alpha-PbO (space group P4/nmm, No. 129), two-dimensional crystal, 2-layer by rev-vdW-DF2 -> EA 2.5 eV